Simulation summary

[LAK on r²SCAN geometries] am-Ga2O3, O atom (bonded to 3 Ga; 3.25 Å from the defect) at an O vacancy (charge +2; the missing O was bonded to 3 Ga; nearest metals Ga at 1.6 Å, Ga at 2.5 Å, Ga at 2.7 Å, Ga at 3.2 Å and Ga at 3.3 Å) (remark: such values missed their lab check; a learned potential made the glass): ¹⁷O quadrupolar coupling constant C_Q = 4.97 MHz
[HSE06] wurtzite AlN [P63mc], Mo on Al's site, net spin 1 μB at charge +2 and 2 μB at charge +1 (remark: such energies were too low in their lab check): Eem for electron capture at q = +2 (vertical, if radiative) = 3.18 eV, vertical defect-to-conduction-band transition energy, initial charge +1 = 4.73 eV, vertical emission energy for radiative capture of a hole by the defect in charge state +1 = 0.87 eV, vertical photoionisation energy for hole release from charge state +2 = 2.41 eV
[RPBE//r²SCAN+rVV10] otherwise H-covered Si(110), reaction SnH3* + H* → SnH2* + H2(g) (elimination from an adsorbed fragment; the group's H leaves with the other site's H) at two bonded surface atoms (Si-SnH3 and Si-H), 1.25 nm² cell (remark: not checked against measurements): ΔE (reaction, separated products, best site found) = 1.06 eV
[r2SCAN] As replacing In near the interface of HfO2 on In-terminated InAs(001), 0.9 Å into the InAs from interface 2, the lower cation-terminated (001) face of InAs against HfO2, at a site bonded to 2 As + 2 O, Fermi level at the VBM of InAs, against grey As and tetragonal In (remark: one site in one model; not checked against measurements): E_form(q = +2) = 0.80 eV, E_form(q = +1) = 1.33 eV, E_form(q = 0) = 1.53 eV
[HSE06+D3(BJ) + transition-state theory with a kT/h prefactor] O vacancy near the a-HfO2/monolayer-MoS2 interface, 2.1 Å into the amorphous HfO2 from interface 1, total charge +1, reaction: H in the O vacancy → the vacancy + H on a nearby anion (remark: one path at one site in one model; the path may cross electronic states; may include a change elsewhere in the stack; not checked against measurements): log10 of the ZPE-corrected forward rate constant in s⁻¹ at 125 °C = -18.5, log10 of the ZPE-corrected forward rate constant in s⁻¹ at 400 °C = -5.5
[rev-vdW-DF2] Mn6 supported on trimethylsilylated α-cristobalite SiO2(101) with OSiMe3 and OH surface densities of 2.4 and 2.4 nm⁻², respectively, lowest-lying isomer found, unreacted with the support (remark: the same calculation in r2SCAN+rVV10 missed its lab check; may include a change of the surface itself; an atom lies within the surface; rests on an intact structure that is metastable against reacting with the surface; its magnetic state differs between methods): average binding energy per atom of the supported cluster, free-atom reference (positive = bound) = 1.61 eV, E_4 + E_2 − EN (adsorbed clusters, N the total number of atoms) = 3.70 eV, E_3 + E_3 − EN (adsorbed clusters, N the total number of atoms) = 3.89 eV
[rev-vdW-DF2] H transfer to the surface (Si3H8* → SiH3SiH2SiH2* + H*) on the Si-terminated NiSi2(111) slab with a preadsorbed Cl layer of 8.7 atoms nm⁻², periodic surface cell of 1.15 square nanometres (remark: the surface itself rearranges; the layer rearranges into a higher form than its reference, and a lower one may exist): Si–H distance in the transition state, breaking bond = 1.90 Å, imaginary frequency of the transition state (magnitude, rigid slab) = 901 cm^-1, q_Bader(ads) at the TS = -0.04 e, zero-point energy contribution to the forward activation barrier = -0.07 eV
[r2SCAN] AlSb (F-43m) with Si replacing 3.12% of the Sb atoms (5.4×10²⁰ cm⁻³), periodic dopant array, charge state q = 0, cell fixed to the undoped r2SCAN+rVV10 lattice, no SOC (remark: the same calculation in HSE06 missed its lab check): optical effective mass of the valence-band holes = 0.421 m₀, unscreened free-carrier plasma energy = 1.32 eV
[rev-vdW-DF2] the reaction SiF2CH3* → CH3* + SiF2* on Si/Ti-terminated C54-TiSi2(131) (axes a < b < c) (remark: this method missed its lab check): forward activation barrier from the adsorbed reactant = 0.74 eV
[DD-RSH-CAM] ordered GeSe0.25S0.75 [P-1], Cd on the Ge site, ordered-alloy cell, site 2i, S coordination number 3, mean interatomic distance to these S atoms 2.44 Å: nearest-neighbour Cd–S distance, charge state 0 = 2.58 Å, cadmium displacement from the lattice site in the 0 charge state = 0.33 Å, nearest-neighbour Cd–S distance, charge state -2 = 2.65 Å, cadmium displacement from the lattice site in the -2 charge state = 0.33 Å
[DD-PBE0 on HSE06 geometries] alpha-Al2O3 [R-3c], Ag on the Al site, charge -1, spin 1/2, about C1 symmetry, nucleus: Ag with 6 O at 2.02 to 2.31 Å, part of the defect and with the most spin: Voronoi atomic spin population ρ = 0.569 electrons
[HSE06] 3C-SiC [F-43m], Mg on the Si site, 3C polytype, charge -1, spin 1/2, about C3v symmetry, nucleus: Si with 4 C at 1.82 to 1.90 Å, 3.78 Å from the atom with the most spin, mean of 6 alike: Voronoi atomic spin population ρ = -0.001 electrons, site-projected net spin of p character (PAW sphere) = -0.001 electrons
[r2SCAN] W [Im-3m], free-standing (110) nanofilm (thickness 1.12 nm), thickness: 5 atomic layers, adsorbate: Cl (ordered, top side only), coverage: 7 atoms/nm²: geometry-optimised interlayer separation (layers 1 and 2 from the top) = 2.182 Å, geometry-optimised interlayer separation (layers 2 and 3 from the top) = 2.250 Å, geometry-optimised interlayer separation (layers 3 and 4 from the top) = 2.251 Å
[r2SCAN] CdTe [F-43m], compressed along the [110] axis, cell otherwise free to relax (remark: past the first instability in r2SCAN): energy increase ΔE over the unstrained state at 12% compressive strain = 76.5 meV per atom, energy increase ΔE over the unstrained state at 14% compressive strain = 108.4 meV per atom, energy increase ΔE over the unstrained state at 16% compressive strain = 147.7 meV per atom, energy increase ΔE over the unstrained state at 18% compressive strain = 195.8 meV per atom, energy increase ΔE over the unstrained state at 20% compressive strain = 253.4 meV per atom, energy increase ΔE over the unstrained state at 22% compressive strain = 320.6 meV per atom
[r²SCAN with HSE06 band edges] cubic La2O3 [Ia-3], interstitial Ta, in the growth that favours it most, with chemical potentials relative to the elements of 0 eV for Ta (remark: a lower state may be missing; not checked against measurements): formation energy in the +3 charge state with the Fermi level at the valence band maximum = -6.41 eV, formation energy in the +2 charge state with the Fermi level at the valence band maximum = -3.03 eV, formation energy in the +1 charge state with the Fermi level at the valence band maximum = 0.97 eV, formation energy in the 0 charge state with the Fermi level at the valence band maximum = 5.17 eV, formation energy in the -1 charge state with the Fermi level at the valence band maximum = 9.55 eV
[LAK on r²SCAN geometries] amorphous multicomponent oxide with In, Ga and Zn cations in a mole ratio of 2:1:3, O atom (bonded to 2 In and 2 Zn; 4.00 Å from the defect) at an O vacancy with one H 2.6 Å away (charge -1; as H on metal; the missing O was bonded to 3 In and 1 Zn; the metals nearest to the vacant site are In at 1.8 Å, Zn at 2.3 Å, In at 2.3 Å, In at 2.6 Å and Zn at 2.8 Å) (remark: such values missed their lab check; a learned potential made the glass; it may ionize in a larger cell; metals trap two of the electrons, and in HSE06 such forms are almost never as stable as charge +1): ¹⁷O quadrupolar coupling constant C_Q = 3.21 MHz
[ωB97M-V/SMD//B3LYP-D4] Ge-Ge bond cleavage by HF in the germanium cluster model Ge(GeH3)(OH)2-GeH3 in water, 4 additional explicit H₂O, etchant at 1 mol L⁻¹, associative reaction path (remark: this method missed its lab check): relative Gibbs energy of the pre-reactive complex (25 °C, separated reactants as zero) = 18.8 kJ mol⁻¹, relative free energy ΔG of the adduct IM1 at 25 °C (separated reactants taken as zero) = 51.3 kJ mol⁻¹, Gibbs energy change from the separated reactants to transition state 2 (Ge–Ge bond scission) at 25 °C = 129.5 kJ mol⁻¹, ΔG(IM2) relative to isolated reactants (bond cleaved, new group on central atom, T = 25 °C) = 124.6 kJ mol⁻¹, G_rel of the product complex (25 °C, reference: infinitely separated reactants) = -1.9 kJ mol⁻¹
[HSE06 on r²SCAN geometries] amorphous multicomponent oxide with In, Ga and Zn cations in a mole ratio of 5:1:6, In atom (neighbours O at 2.01, 2.06, 2.11 and 2.16 Å; nearest metal Zn at 2.92 Å; 2.59 Å from the defect) at an O vacancy (charge +2; the missing O was bonded to 2 In and 1 Ga; nearest metals Ga at 1.8 Å, In at 2.4 Å, In at 2.6 Å, Zn at 3.2 Å and In at 3.5 Å) (remark: such values missed their lab check, which had only other elements; a learned potential made the glass; the sign means little, as η is near 1): ¹¹⁵In C_Q = -370 MHz, asymmetry parameter of the nuclear quadrupole interaction = 0.93
[PBE0-D3(BJ)//ωB97X-D3(BJ)] reaction of NbH2Cl3 with H2 to form NbH3Cl2 and HCl in the gas phase (remark: the same calculation in ωB97M-V missed its lab check on activation energies; the saddle lies below the separated products): H(TS) − H(separated reactants) at 298 K on the singlet (S = 0) surface = 109.7 kJ mol⁻¹
[binary-encounter-Bethe (BEB) theory on G0W0 levels//ωB97X-D3(BJ)] gaseous GeH3(NH2), name: aminogermane (remark: not checked against measurements): total ionisation cross section σ_ion for 10 eV electrons = 0.000446 Å², total ionisation cross section σ_ion for 12 eV electrons = 0.241 Å², total ionisation cross section σ_ion for 15 eV electrons = 1.22 Å², total ionisation cross section σ_ion for 20 eV electrons = 3.04 Å², total ionisation cross section σ_ion for 30 eV electrons = 5.54 Å², total ionisation cross section σ_ion for 50 eV electrons = 7.31 Å²
[r²SCAN+rVV10 on r²SCAN geometries] an extra Zn atom in amorphous HfO2, charge +2, Fermi level at mid-gap, mean over cells' lowest sites (remark: not checked against measurements; a learned potential made the glass; the glass settled further in some cells): solution energy relative to bulk Zn = -0.45 eV, E_sol vs. isolated Zn atom = -2.13 eV
[rev-vdW-DF2] TiI4 adsorbed on Al-terminated γ-TiAl(110) precovered with 17.5 Al per nm², 1.37 nm² cell (remark: an adsorbed state may be short-lived; it may split as it lands): shortest Ti-Al distance (adsorbate Ti, surface Al) = 2.71 Å, shortest I-Al distance (adsorbate I, surface Al) = 2.68 Å, longest Ti-I bond length in the adsorbate = 3.06 Å
[harmonic transition-state theory on RPBE//rev-vdW-DF2] the reaction Si2H6* → 2 SiH3* on Ni/Si-terminated NiSi(010) (axes b < a < c): log10 of the fraction of gas-phase collisions with the surface that lead to reaction at 300 °C = -3.2
[HISS] a C dangling bond (backed by three Si) near the interface of SiO2 on the polar faces of 4H-SiC, 0.8 Å into the 4H-SiC from interface 2, the C face, (000-1), of 4H-SiC against SiO2, total charge 0, reaction: C• + NH3 → C-NH2 + H (remark: one path at one site in one model; not checked against measurements): initial-state energy relative to the isolated neutral dangling bond and gas-phase NH3 = 1.03 eV, relative energy of the transition state (zero: separated neutral dangling bond and NH3 gas molecule) = 3.10 eV, ΔEFS vs. DB⁰ + NH3(g) = 2.10 eV
[rev-vdW-DF2//r²SCAN+rVV10] CaF2 (bulk) [Fm-3m], etch reaction CaF2(s) + 2 HCOOH(g) → Ca(HCOO)2(g) + 2 HF(g) (remark: only r2SCAN+rVV10 has a lab check's verdict): overall reaction energy per atom removed = 3.43 eV
[r2SCAN] ordered Hf0.5Zr0.5O2 [Pc], Sc on the Hf site next to Si on the Hf site, polar o-phase, (001) planes stacked Hf/Zr/Hf/Zr, q = -1 (remark: such values missed their lab check): O 1s initial-state CLS (binding-energy scale, perfect-crystal reference) of one atom at a distance of 1.4 Å from the defect centre = -0.04 eV, O 1s initial-state CLS (binding-energy scale, perfect-crystal reference) of one atom at a distance of 1.5 Å from the defect centre = -0.79 eV, O 1s initial-state CLS (binding-energy scale, perfect-crystal reference) of one atom at a distance of 2.3 Å from the defect centre = 0.39 eV, O 1s initial-state CLS (binding-energy scale, perfect-crystal reference) of one atom at a distance of 2.4 Å from the defect centre = -0.28 eV, O 1s initial-state CLS (binding-energy scale, perfect-crystal reference) of one atom at a distance of 2.6 Å from the defect centre = 0.40 eV, O 1s initial-state CLS (binding-energy scale, perfect-crystal reference) of one atom at a distance of 2.8 Å from the defect centre = -0.22 eV
[r2SCAN] indium zinc oxide (amorphous, 1 In per 5 Zn), O atom (bonded to 1 In and 3 Zn; 3.97 Å from the defect) at an O vacancy holding two H (charge +2; as one H on metal and a hydroxyl; the missing O was bonded to 2 In and 2 Zn; nearest metals Zn at 1.8 Å, In at 2.4 Å, In at 2.4 Å, Zn at 2.8 Å and Zn at 3.6 Å) (remark: such values missed their lab check; a learned potential made the glass): ¹⁷O quadrupolar coupling constant C_Q = 1.88 MHz, asymmetry parameter of the nuclear quadrupole interaction = 0.82
[PBEsol ΔSCF on HSE06 geometries] Al2SiO5 on GaN(0001), Ga atom (bonded to 3 N at 1.87 to 1.89 Å; 0.0 Å from the defect's centre; 1.2 Å into the GaN from the interface at the Ga face (0001) of GaN) at a Ga dangling bond (backed by three N) (charge +1; 1.2 Å into the GaN from the interface at the Ga face (0001) of GaN) in a stack (remark: atoms' shifts narrowly missed their lab check; one small model of the interface): Ga 2p chemical shift relative to the same atom in the absence of the defect = 1.60 eV, initial-state term of ΔEB(Ga 2p) relative to the same atom in the defect-free model = 1.60 eV, core-hole screening contribution to the Ga 2p shift with respect to the same atom in the absence of the defect = 0.00 eV
[RPBE on rescaled r²SCAN geometries] TiN [Fm-3m], free-standing (100) nanofilm (thickness 1.06 nm), thickness: 5 atomic layers, top-side adsorbate: ordered H at 5.6 atoms/nm², temperature: 300 K, transport direction: [011] (remark: not checked against measurements): ballistic Landauer conductance per unit width at μ − EF = -0.2 eV = 13.1 G₀/nm, ballistic Landauer conductance per unit width at μ − EF = -0.1 eV = 14.1 G₀/nm, ballistic Landauer conductance per unit width at μ − EF = +0.1 eV = 16.5 G₀/nm, ballistic Landauer conductance per unit width at μ − EF = +0.2 eV = 16.8 G₀/nm
[r²SCAN+rVV10] Y2O3(111) (bixbyite, clean surface), Cl atom (bonded to 3 Y of the surface) of reacted HfCl4 (split into Cl3Hf (on O and Y) and Cl (on Y)), coverage = 0.52/nm2 (remark: other products may be lower): closest Cl–Y contact distance to the surface = 2.89 Å, d_max(Cl–Y_surf) = 2.91 Å, vertical distance above the highest heavy atom of the adsorbate-free surface = 0.9 Å
[PBEsol with a finer k-mesh on r²SCAN+rVV10 geometries] wurtzite Al0.67Sc0.33N(0001) thin-film capacitor with its top and bottom Mo(110) electrodes shorted together, 8 cation planes thick, ordered alloy with zigzag chains of the rarer cation, bcc Mo strained to fit the film, abrupt single-domain model, with Nb in place of the metal of the electrode's first plane at its top interface, at the top electrode (remark: the same calculation in r2SCAN+rVV10 missed its lab check; includes any change in the interface's bonding): ΔφBn on switching P from pointing toward the electrode to pointing away from it = -0.62 eV
[LAK on r²SCAN geometries] amorphous In-Ga-Zn oxide (In:Ga:Zn = 4:2:3), Ga atom (bonded to 4 O; 3.43 Å from the defect) at an O vacancy (charge +2; the missing O was bonded to 1 In, 1 Ga and 1 Zn; nearest metals In at 2.3 Å, Zn at 2.7 Å, Zn at 2.7 Å, Ga at 3.2 Å and Ga at 3.4 Å) (remark: such values missed their lab check; a learned potential made the glass; includes a lasting rearrangement of the glass): C_Q (e²qQ/h) of ⁷¹Ga = 19.4 MHz